Calculated properties

Crystal	Space group	Case	Theory	Remark	Result
fluorine substituting for oxygen in amorphous InGaZnO₄ with a low density of 4.75 g/cm³	-	for E_F at the conduction band minimum and ½F₂ and ½O₂ reservoirs, at the oxygen site formerly bound to gallium at 1.83 and 1.85 Å and zinc at 1.90 Å	HSE06 (relaxed in HSE06)	a learned potential made the glass; not checked against measurements; one site in one model	formation energy in charge state +1 -0.49 eV; formation energy in charge state -1 0.18 eV
F–Zr pair (neutral atoms, isolated)	-	lowest-lying state found, measured from the free-atom dissociation limit	scalar-relativistic PBE0	not checked against measurements	interaction energy ΔE_int at 1.6 Å -4.952 eV
densified a-SiO₂	-	reaction Si-O + HF → Si-F + H-O of one molecule with one Si-O bond, mean from a sample of 3 typical bonds	r²SCAN on r²SCAN+rVV10 geometries	the same calculation in r2SCAN+rVV10 missed its lab check on reaction energies; the glass is a bond-switching model; at some sites the attacked bond doesn't fully break	reaction energy relative to the gas-phase molecule and the pristine glass (negative = exothermic) 0.57 eV
second transition state in the aqueous oxidation of the Ge-Ge bond of GeH(SiH3)2-GeH3 (a cluster model of SiGe) by HO2⁻	-	3 further explicit waters, etchant at 1 mol/L, multistep oxidation; at this point: Ge-O forms and O-O breaks	ωB97M-V/SMD//B3LYP-D4	-	IAO charge on the central Ge atom -0.47 e; IAO partial charge of the leaving germanium atom 0.83 e; WBI of the forming Ge–O bond 0.15
GaN(0001), with OH on three in four of the top Ga atoms and H2O on the rest, after replacing 1.0 OH per nm² by Br	-	reaction OH(surface) + HBr(g) → Br(surface) + H2O(g), 1.05 nm² cell	RPBE//r²SCAN+rVV10	not checked against measurements; the polar slab has an unscreened field; the starting surface has a lower form	integral reaction energy at this coverage, averaged from zero coverage -0.50 eV
monoclinic (P21/c) Hf0.5Zr0.5O2 with La on 6.25% of the cation sites and compensating vacancies on 1.56% of the O sites	-	clamped to the polar phase's (001) plane at -1% biaxial strain, in its own lowest orientation, one quasi-random Hf15Zr15La2O63 cell	r²SCAN	not checked against measurements	ε_r^S (static, mean) 19.2; static relative permittivity perpendicular to the film plane, strain held fixed, long axis along the normal and twofold axis lying in the plane 16.6; mean electronic dielectric constant 4.71; minimum principal static dielectric constant (clamped, constant strain) 16.2; intermediate principal value of the clamped static dielectric tensor 20.4; largest principal low-frequency dielectric constant, clamped (fixed strain) 20.9
amorphous Al2O3 with 7.2 OH per nm²	-	reaction MoCl5 → MoCl4* + Cl* at a full inhibitor layer of dichlorodimethylsilane (bound by SiMe2Cl2 + H* → SiC2H6Cl* + HCl; 3.6 per nm²), less one molecule per cell,, 1.11 nm² cell, gas at 10 Pa	transition-state theory on HSE06-D3(BJ)//r²SCAN+rVV10	not checked against measurements; one patch of a glass that a learned potential made; the slab has a lower form; with estimated vibrations	log10 of the rate constant from the adsorbed state in s⁻¹ at 400 °C 0.0
c-Si	-	interstitial O, charge 0, atom: Si with 4 Si at 2.32 to 2.36 Å, 3.0 Å from the defect	r²SCAN ΔSCF	such values missed their lab check; one k-point can split like atoms by about 0.3 eV; the frozen core may make Si's shifts 10 to 20% too large	Si 2p core-level shift (CLS) referenced to the ideal bulk crystal -0.19 eV; Si 2p initial-state CLS vs. defect-free bulk -0.20 eV; final-state relaxation contribution to the Si 2p BE shift from the perfect-lattice value 0.01 eV
Al	Fm-3m	free-standing 1.58 nm diameter [111] nanowire, 85 atoms per repeat	r²SCAN	-	bond deficit of the ideal cut normalised to the bulk bond count (r_cut = 3.38 Å) 18 %; proportion of under-coordinated atoms in the unrelaxed, as-cut geometry 56 %
the reaction BHCl* → BCl* + H* on Ru(0001)	-	-	RPBE//rev-vdW-DF2	the top lies below the separated reactants or products	E_TS − E_IS, with the adsorbed reactant as initial state -0.11 eV
an O vacancy with added NH near the interface of amorphous SiO2 on amorphous InGaZnO4	-	1.2 Å into the amorphous InGaZnO4 from interface 2	HISS	one site in one model; shallow levels aren't counted; the passivant doesn't stay bonded at the defect	stable defect charge at E_F − E_V = 0, with E_V that of a-InGaZnO₄ 2 e; thermodynamically stable charge state for E_F at the a-InGaZnO₄ CBM 0.00 e
gas-phase dissociative ionization e⁻ + InHMeCl → InHMe⁺ + Cl + 2 e⁻	-	-	B2GP-PLYP-D3(BJ)//ωB97X-D3(BJ)	not checked against measurements	0 K thermochemical threshold energy 10.42 eV